Calculated properties

DFT (r2SCAN) gives the (101̄0) surface of Ni₂Cu (P3̄m1, No. 164) a surface energy of 2.21 J/m². DFT (r2SCAN) predicts that the (100) surface of TaNb3Mn8Sn4 (Pm-3m) has a surface energy of 1.49 J/m². DFT (r2SCAN) predicts that the (011̄2) surface of Li₂Ca₂NdLuF₁₂ (P3, No. 143) has a surface energy of 0.72 J/m². DFT (r2SCAN) predicts that the (201) surface of PtSO4 (P42/m) (remark: may be polar) has a surface energy of 0.75 J/m². DFT (r2SCAN) gives the (0001) surface of Mg₃InN₃ (R3m, No. 160) (remark: may be polar) a surface energy of 1.53 J/m². r²SCAN+rVV10 predicts that the (110) surface of tetragonal WO₃ (P4/ncc, No. 130) (remark: perhaps lowered by a distortion) has a surface energy of 0.81 J/m². DFT (r2SCAN) predicts that the (111) surface of LiSi₂N₃ (Cc, No. 9) (remark: may be polar) has a surface energy of 2.46 J/m². DFT (r2SCAN) gives the (022̄1) surface of Hf₃Ta₃Bi₂ (R32, No. 155) a surface energy of 1.39 J/m². DFT (r2SCAN) predicts that the (310) surface of CaY₂O₄ (Fd3̄m, No. 227) has a surface energy of 1.35 J/m². DFT (r2SCAN) gives the (11-23) surface of Fe4Ge3Si (R3) a surface energy of 1.27 J/m². DFT (r2SCAN) predicts that the (001) surface of WNiBe (Pnma, No. 62) (spin polarisation off) has a surface energy of 3.52 J/m². r²SCAN+U predicts that the (101) surface of La₅Cr₅O₁₄ (C2, No. 5) has a surface energy of 1.45 J/m². DFT-PBEsol predicts that the (101̄7) surface of AcCoNi₂ (R3̄m, No. 166) has a surface energy of 1.48 J/m². DFT (r2SCAN) predicts that the (112) surface of TaMn₂B₄ (Immm, No. 71) has a surface energy of 2.44 J/m². DFT (r2SCAN) gives the (100) surface of Mo6Co5Si7 (C2/m) (no spin) a surface energy of 2.65 J/m². DFT (r2SCAN) predicts that the (112̄1) surface of Ti₂Mn₃Al (P6₃/mmc, No. 194) has a surface energy of 2.06 J/m². DFT (r2SCAN) gives the (022̄1) surface of MoFe₂Ru₃ (R3̄m, No. 166) a surface energy of 2.65 J/m². DFT (r2SCAN) gives the (111) surface of Fe₃Zn (Fm3̄m, No. 225) a surface energy of 2.18 J/m². DFT (r2SCAN) gives the (210) surface of La₂HfO₅ (Pnma, No. 62) a surface energy of 0.84 J/m². DFT (r2SCAN) predicts that the (100) surface of Mn3SiB (Pm-3m) has a surface energy of 1.18 J/m². r²SCAN+rVV10 gives the (107) surface of InGaGe₂Te (Imma, No. 74) a surface energy of 0.75 J/m². DFT (r2SCAN) predicts that the (001) surface of Cs3LiAg2Bi2 (C2/m) has a surface energy of 0.16 J/m². DFT (r2SCAN) predicts that the (101̄1) surface of Zr₂Ta₂CuC₃ (P6₃/mmc, No. 194) has a surface energy of 2.20 J/m². r²SCAN+rVV10 predicts that the (11-1) surface of Mn(SCN)2 (C2/m) has a surface energy of 0.25 J/m². r²SCAN+rVV10 gives the (112̄0) surface of Cs₇Sn₇SbSe₁₂ (R3, No. 146) a surface energy of 0.18 J/m². DFT (r2SCAN) predicts that the (202̄1) surface of Ni₆Si₂B (P6̄2m, No. 189) (spin polarisation off) has a surface energy of 2.21 J/m². r²SCAN+rVV10 gives the (010) surface of Cs₂Ag₂PaTe₄ (C222, No. 21) a surface energy of 0.30 J/m². DFT (r2SCAN) gives the (011) surface of Hf3Ta2Al2Si (Cmcm) a surface energy of 2.39 J/m². DFT (r2SCAN) gives the (100) surface of ScMoF6 (Fm-3m) a surface energy of 0.69 J/m². DFT (r2SCAN) gives the (100) surface of ZnIn₂As₂Te (Imm2, No. 44) a surface energy of 0.52 J/m². DFT (r2SCAN) predicts that the (201̄) surface of Li₂YMn₂Zr₂N₆H (Cm, No. 8) has a surface energy of 0.83 J/m². DFT (r2SCAN) predicts that the (101) surface of Ag2NbSbO6 (C2/m) has a surface energy of 0.79 J/m².